ordered Hf₀.₄Zr₀.₆O₂ (No. 139), biaxially strained by +1% in the (001) plane by MACE-MPA-0 (machine-learned potential) → volume per atom 11.4 Å³ per atom